Calculated properties

Calculations on CrTaC2 (P4/mmm) with revPBE yield an electronic DOS in a window of about ±0.2 eV centered on the Fermi energy of 0.467 states/eV per atom, an average band velocity magnitude at EF of 3.518 10⁵ m/s, a spin polarization ratio near the Fermi energy of 43.55 %, a shear modulus (VRH average) of 180.2 GPa, a VRH-averaged elastic modulus E of 440.0 GPa and an elastic stiffness c11 of 519.6 GPa.

With PBEsol, we obtain for KCaWNbO6 (F-43m) (pressure: 2.5 GPa) an electronic DOS in a window of about ±0.2 eV centered on the Fermi energy of 0.230 states/eV per atom.

With LDA, we obtain for MnCo (P-6m2) (uniaxially strained by -3% along [0001]) an electronic DOS in a window of about ±0.2 eV centered on the Fermi energy of 1.175 states/eV per atom, an average band velocity magnitude at EF of 3.378 10⁵ m/s, an energy relative to the unstrained structure of 15.76 meV atom⁻¹ and a uniaxial stress σ (positive in tension) of -17.47 GPa.

With PBEsol, we obtain for rocksalt HfN an electronic DOS in a window of about ±0.2 eV centered on the Fermi energy of 0.304 states/eV per atom, an average band velocity magnitude at EF of 10.93 10⁵ m/s, a shear modulus (VRH average) of 168.3 GPa, a VRH-averaged elastic modulus E of 423.8 GPa, an elastic stiffness c11 of 655.3 GPa and an elastic stiffness c12 of 111.5 GPa. In experiments on HfN (Fm-3m), the shear modulus is 141 GPa (isotropic average), the Young's modulus is 530 GPa (fcc), the C11 is 679 GPa (rock salt) and the C12 is 119 GPa (rock salt).

Calculations on Hf2SSe2Te (P3m1) (+2.4% biaxial strain in the (0001) plane) with PBE+D3(BJ) yield an electronic DOS in a window of about ±0.2 eV centered on the Fermi energy of 0.154 states/eV per atom, an energy relative to the unstrained structure of 8.703 meV atom⁻¹ and a mean in-plane stress (negative in compression) of 2.449 GPa.

Calculations on ZrBr (R-3m) ((0001)-plane biaxial strain: +2.4%) with PBE+D3(BJ) (remark: doubtful) yield an electronic DOS in a window of about ±0.2 eV centered on the Fermi energy of 0.171 states/eV per atom.

With PBEsol, we obtain for LiPt6Cd (P4/mmm) an electronic DOS in a window of about ±0.2 eV centered on the Fermi energy of 0.714 states/eV per atom.

With PBE+rVV10L, we obtain for beta-NbRu an electronic DOS in a window of about ±0.2 eV centered on the Fermi energy of 1.629 states/eV per atom and an average band velocity magnitude at EF of 3.258 10⁵ m/s.

With LDA, we obtain for ZrAgTeSe (R3m) (pressure: 8 GPa) an electronic DOS in a window of about ±0.2 eV centered on the Fermi energy of 0.558 states/eV per atom and an average band velocity magnitude at EF of 4.427 10⁵ m/s.

With LAK, we obtain for Pt4Co2Ge3 (Amm2) an electronic DOS in a window of about ±0.2 eV centered on the Fermi energy of 0.330 states/eV per atom, a spin polarization ratio near the Fermi energy of -36.30 % and a highest spin moment of any atom of 1.590 Bohr magnetons.

With rSCAN, we obtain for CsAgF3 (I4/mcm) ((100)-plane biaxial strain: -3.6%) an electronic DOS in a window of about ±0.2 eV centered on the Fermi energy of 0.204 states/eV per atom.

With r2SCAN, we obtain for HfZr3N4 (Cmmm) (+1.12% shear deformation between [100] and [001]) an electronic DOS in a window of about ±0.2 eV centered on the Fermi energy of 0.325 states/eV per atom, an energy relative to the unstrained structure of 1.058 meV atom⁻¹ and a shearing stress of 2.541 GPa.